{"compound": "Ni7Pt5Fe4", "space_group": "Cmm2, No. 35", "system": "iridium replacing platinum (site 4 of 4), x_Ir = 20%", "method": "r2SCAN+rVV10", "electronic density of states near the Fermi level (within about 0.4 eV) [states/eV per atom]": 0.578, "spin polarization near EF [%]": -43.63, "largest atomic spin magnetic moment [μB]": 3.362}
{"compound": "bismuth sodium titanate", "space_group": "R3, No. 146", "method": "DFT-PBE", "remark": "doubtful: it includes the strain energy of another functional's geometry", "enthalpy of formation [eV/atom]": -2.40}
{"compound": "boron nitride", "space_group": "P-6m2, No. 187", "system": "freestanding sheet, 3 ML", "method": "DFT-r2SCAN", "electron affinity (EA) [eV]": 1.03, "experiment": "BN (cubic, F-43m): electron affinity = -0.3 eV"}
{"compound": "WCoP(001)", "space_group": "Pnma, No. 62", "system": "t_film = 10.0 Å", "method": "DFT (LDA)", "remark": "doubtful: it includes the strain energy of another functional's geometry", "surface energy σ [J/m2]": 2.94}
{"compound": "TiHfSi4(001)", "space_group": "C2/m, No. 12", "system": "t_film = 19.2 Å", "method": "DFT-PBEsol", "work function φ [eV]": 4.73}
{"compound": "NiCoFe", "space_group": "I4mm, No. 107", "method": "DFT-r2SCAN", "electronic density of states near the Fermi level (within about 0.4 eV) [states/eV per atom]": 0.781, "spin polarization near EF [%]": -65.02, "largest atomic spin magnetic moment [μB]": 2.821}
{"compound": "K2O6BrCl", "space_group": "R3m", "system": "neutral K vacancy (site 1 of 2), 70-atom cell, from the pure elements", "method": "PET-OMat-S (machine-learned potential)", "remark": "doubtful: it relaxed to a cell whose proportions differ from the given one's by over 8%", "defect formation enthalpy ΔHf [eV]": 4.00}
{"compound": "MgCdSSe", "space_group": "Pmm2, No. 25", "system": "arsenic replacing sulfur, site fraction 1/8", "method": "DFT (LDA)", "theoretical maximum bandgap in the neighbourhood of the Fermi energy [eV]": 0.738, "theoretical energy gap between occupied and unoccupied states [eV]": 0.086}
{"compound": "FeB-type hafnium monosilicide(100)", "space_group": "Pnma, No. 62", "system": "t_film = 10.2 Å", "method": "DFT-PBEsol", "work function φ [eV]": 2.84}
{"compound": "Ta3NbSe16I2", "space_group": "F222", "method": "DFT-PBEsol", "volume [Å³/atom]": 25.8}
{"compound": "Ga3P2Sb", "space_group": "P3m1, No. 156", "system": "germanium replacing phosphorus (site 4 of 4), site fraction 1/12", "method": "PET-MAD-S 1.6 (machine-learned potential)", "energy of substitution [eV]": 1.34}
{"compound": "rhodium aluminide", "system": "slab model of the (110) surface, ~8 Å thick, outermost Al replaced by Zr", "method": "DFT (LDA)", "theoretical electronic band gap [eV]": 0.00}
{"compound": "ZrBeB", "system": "slab model of the (11-20) surface, ca. 8 Å thick, in the ordered crystal's own setting, outermost Be sites occupied by Ti", "method": "DFT (LDA)", "electronic density of states near the Fermi level (within about 0.2 eV) [states/eV per atom]": 0.717}
{"compound": "ZrHfC2", "space_group": "R-3m, No. 166", "system": "neutral carbon vacancy defect, 28-site supercell, all Δμ = 0 relative to the elemental phases", "method": "DFT-PBEsol", "defect formation enthalpy ΔHf [eV]": 1.31}
{"compound": "CdZn4Se5", "space_group": "I-4m2", "method": "DFT-PBE", "remark": "doubtful: it includes the strain energy of another functional's geometry", "enthalpy of formation [eV/atom]": -0.60}
{"compound": "PdPtSe4(010)", "space_group": "P2_1/c, No. 14", "system": "t_film = 11.8 Å", "method": "DFT-PBEsol", "electron affinity (EA) [eV]": 4.47}
{"compound": "Cd3ZnMg2SSe5", "space_group": "P3m1, No. 156", "method": "DFT-HSE06", "remark": "doubtful: it includes the strain energy of another functional's geometry", "alloy formation enthalpy from the P3m1 parent compounds Mg2Zn4SSe5 and Mg2Cd4SSe5 [meV/atom]": 18.81}
{"compound": "AlGa4Sb5(11-20)", "space_group": "R3m, No. 160", "system": "t_film = 4.3 Å", "method": "DFT-PBEsol", "surface energy σ [J/m2]": 0.47}
{"compound": "AlIn2Ga5As8", "space_group": "I-4m2", "method": "r2SCAN+D3(BJ)-ATM", "hole effective mass (harmonic mean over directions) [m₀]": 0.124, "alloy formation enthalpy from the P-43m parent compounds InGa3As4 and Al3InAs4 [meV/atom]": 1.098}
{"compound": "NbWS2Te2", "space_group": "P3m1, No. 156", "method": "optB88-vdW", "remark": "doubtful: the average over energy may be far from the value at the Fermi level itself, and can even change the other way", "electronic density of states near the Fermi level (within about 0.4 eV) [states/eV per atom]": 0.451}
{"compound": "NbTaNaKO6", "space_group": "F-43m, No. 216", "method": "DFT-PBE", "remark": "doubtful", "hole effective mass (harmonic mean over directions) [m₀]": 1.594}
{"compound": "Ti4ZrN5(001)", "space_group": "Immm, No. 71", "system": "t_film = 15.1 Å", "method": "MACE-MPA-0 (machine-learned potential)", "surface energy σ [J/m2]": 2.40}
{"compound": "TiHf2CN2(11-20)", "space_group": "P3m1, No. 156", "system": "t_film = 7.9 Å", "method": "DFT-PBEsol", "work function φ [eV]": 3.21}
{"compound": "PbK2SiTe4(010)", "space_group": "C2/m, No. 12", "system": "t_film = 4.2 Å", "method": "PET-MAD-S 1.6 (machine-learned potential)", "surface energy σ [J/m2]": 0.01}
{"compound": "NbTaC2", "space_group": "P-6m2, No. 187", "method": "DFT-PBE", "electronic density of states near the Fermi level (within about 0.4 eV) [states/eV per atom]": 0.403}
{"compound": "rhombohedral graphite (carbon)", "system": "freestanding sheet, 1-layer", "method": "rVV10", "mean nearest-neighbor separation [angstrom]": 1.426, "geometric thickness (center to center of the outermost atoms) [angstrom]": 0.000, "unit-cell parameter a [angstrom]": 2.470}
{"compound": "hP12-WB2", "space_group": "P63/mmc", "system": "Ta substituting for W, 8.33% Ta", "method": "PW91", "remark": "doubtful: the average over energy may be far from the value at the Fermi level itself, and can even change the other way", "electronic density of states near the Fermi level (within about 0.4 eV) [states/eV per atom]": 0.286}
{"compound": "W4SSe7", "space_group": "Pm, No. 6", "method": "optB88-vdW", "theoretical maximum bandgap in the neighbourhood of the Fermi energy [eV]": 0.983, "theoretical energy gap between occupied and unoccupied states [eV]": 0.983}
{"compound": "Co3IrSi4", "space_group": "R3, No. 146", "system": "neutral silicon on the cobalt site, 32-site supercell, all Δμ = 0 relative to the elemental phases", "method": "DFT-PBE", "remark": "doubtful: it includes the strain energy of another functional's geometry", "defect formation enthalpy ΔHf [eV]": 3.88}
{"compound": "Ga9In3TeSe2S9", "space_group": "P31m, No. 157", "method": "PBE+D3(BJ)", "electron effective mass m* [m₀]": 0.17}
{"compound": "Mn2Cu4SiGeS8", "space_group": "Pm, No. 6", "method": "DFT (LDA)", "electron effective mass m* [m₀]": 1.36}
{"compound": "FeNi(100)", "space_group": "C2/m, No. 12", "system": "t_film = 16.4 Å", "method": "DFT-PBE", "net magnetic moment μ [Bohr magnetons per atom]": 1.66}